Simulation summary

Compound & Symmetry & System & Functional & Remark & Result \\
\hline
a-SiO2 with a surface OH coverage of 4.1 per nm² & - & reaction O-H* + MoCp2H2 → O-MoH(C5H5)2* + H2 (MoCp2H2 = bis(cyclopentadienyl)dihydridomolybdenum) at a full inhibitor layer of bis(dimethylamino)dimethylsilane (bound by SiMe2(NMe2)2 + H* → SiC4H12N* + C2H7N; 2.1 per nm²), 1.45 nm² cell, gas at 10 Pa & transition-state theory on r2SCAN+rVV10 & not checked against measurements; a spectator ligand has slipped on or left its metal; an unconfirmed saddle; one patch of a glass that a learned potential made; the separated products may be too high; the slab has a lower form; with estimated vibrations & log10 of the site-normalised net rate (s⁻¹) at 150 °C, parallel reactions not considered -27.7; log10 of the site-normalised net rate (s⁻¹) at 250 °C, parallel reactions not considered -22.5; log10 of the site-normalised net rate (s⁻¹) at 350 °C, parallel reactions not considered -18.9 \\
gaseous Mo(N(SiH3)2)(N(CH3)2)3 & - & - & ωB97M-V//ωB97X-D3(BJ) & - & triplet energy relative to the singlet state 36.1 kJ/mol \\
wurtzite AlN with Sc on 8.33% of the cation sites & - & (0001) film at -3% biaxial strain, one quasi-random Al44Sc4N48 cell, uniform polarization reversal through the layered hexagonal structure & DFT (PBEsol) & not checked against measurements & energy barrier to polarisation reversal, ΔE_b 599.7 meV per formula unit; ΔE(reversed − initial), same dopant site occupancy 0.0 meV per formula unit \\
ordered Hf0.5Zr0.5O2 & No. 4 & F interstitial, an ordered alloy & r2SCAN with HSE06 band edges & a lower state may be missing & minimum stable charge q_min -1 e \\
B-tantalum(V) oxide & No. 15 & H at the O position, on the 8f site with 2 Ta neighbours at a mean 1.92 Å & DD-RSH-CAM & this method missed its lab check on levels & zero-phonon transition energy for hole capture by the q = 0 defect 5.00 eV; lattice relaxation energy for hole capture by the 0 charge state 0.91 eV; average phonon energy for hole capture in charge state 0 95 meV; S (Huang–Rhys, lower bound) for h⁺ capture at q = 0 9.6; classical energy barrier for hole capture by multiphonon emission at charge 0 4.57 eV; luminescence peak if a centre of charge 0 captures a hole radiatively 4.09 eV \\
loss of one F atom from adsorbed SiF4 to the surface, forming SiF3* and F*, on Si-terminated Mo3Si(110) & - & - & RPBE//rev-vdW-DF2 & the reactant is unbound in this method, so this means little & activation energy from the adsorbed reactant 1.05 eV \\
gas-phase dissociative ionization e⁻ + SnMe(OH)2 → Sn(OH)2 + CH3⁺ + 2 e⁻ & - & - & CCSD(T)//ωB97X-D3(BJ) & not checked against measurements & 0 K thermochemical limit for the reaction 10.54 eV \\
gaseous ZrCpBr⁺ & - & doublet, cation of: bromo(cyclopentadienyl)zirconium & ωB97X-D3(BJ) & - & shortest Zr–C bond length (central atom to ligand) 2.360 Å; maximum Zr–C distance (central atom to ligand) 2.475 Å; d(Zr–Br) 2.473 Å; angle subtended at Zr by Br and the cyclopentadienyl ring centre 169 degrees \\
Pca2₁ HfO2 with 12.5% Al on cation sites and compensating vacancies on 3.12% of O sites, dopants filling adjacent cation planes perpendicular to the b axis in turn & - & stress-free, Hf28Al4O62 cell, uniform polarization reversal with the polar and spacer layers swapping roles & DFT (r2SCAN) & not checked against measurements; includes an atom's hop to another site; another path to the same state is lower & energy barrier to polarisation reversal, ΔE_b 63.6 meV per formula unit \\
Al5Mo & No. 167 & Mo self-interstitial & r2SCAN + defect scattering theory & not checked against measurements; a host atom left its site as it relaxed; may depend on the cell's size & Tr(Δρ_0)/(3c) (c → 0) 59.7 μΩ cm per at.%; specific residual resistivity along the a axis (dilute limit) 62.5 μΩ cm per at.%; c-axis residual resistivity per atomic percent in the dilute limit 54.1 μΩ cm per at.% \\
5-atom Al nucleus on a substrate-free MoS2 monolayer with one S vacancy for every 16 top S sites & - & lowest heaped or upright form & r2SCAN+rVV10 & - & shortest intracluster Al–Al distance 2.55 Å; min. distance to a surface sulfur atom 2.35 Å; Q_Bader of the cluster 3.03 e; Σm_Hirshfeld over the cluster atoms (spin only) 0.3 μ_B; E_adh, frozen free-cluster reference (positive = bound) 5.66 eV \\
surface reaction CH3CCH_ads → CH3C_ads + CH_ads at the Al/Rh-terminated (110) surface of RhAl & - & - & harmonic transition-state theory on r2SCAN+rVV10//rev-vdW-DF2 & the same calculation in rev-vdW-DF2 missed its lab check on barriers & log10 k_fwd (s⁻¹) at 200 °C -8.1; log10 k_fwd (s⁻¹) at 300 °C -4.5; log10 k_fwd (s⁻¹) at 400 °C -1.9; log₁₀(k_−1/s⁻¹), reverse step, per site with θ = 1 for each reacting adsorbate, T = 300 °C 6.9; log10 of the reactive sticking coefficient at 300 °C -0.1 \\
gas-phase proton-transfer reaction TiBr4 + N2H4 → Ti(NH2NH)Br3 + HBr & - & - & ωB97M-V//ωB97X-D3(BJ) & this method missed its lab check on activation energies; one step's saddle wasn't found in DFT & relative enthalpy ΔH of the singlet TS in step 2 of 2 at 298 K (separated reactants as zero) -11.4 kJ/mol \\
amorphous In-Ga-Zn-O (In:Ga:Zn = 3:1:1) & - & O atom (bonded to 3 In and 1 Ga; 3.35 Å from the defect) at interstitial H (charge +1; as a hydroxyl; nearest metals In at 2.5 Å, In at 2.8 Å, In at 2.9 Å, In at 3.1 Å and In at 3.1 Å) & DFT (r2SCAN) & such values missed their lab check; a learned potential made the glass & ¹⁷O C_Q 3.00 MHz; EFG asymmetry parameter η 0.63 \\
MoF5/B2H6 thermal ALD process for Mo on Mo(110) & - & doses: 10 Pa for 2 s then 100 Pa for 10 s, with 5 s purges & a mean-field microkinetic model on RPBE//rev-vdW-DF2 (worse than guessing on published processes) & this model missed its lab check; no growth of Mo, with solid MoB favoured; that may be false, as this functional puts deposition too far uphill & net growth per cycle of molybdenum at a deposition temperature of 200 °C 0.0067 atoms/nm² \\
gaseous MoOI2⁻ & - & anion of: diiodooxomolybdenum & ωB97M-V//ωB97X-D3(BJ) & - & ground-state spin multiplicity (2S + 1) 2 \\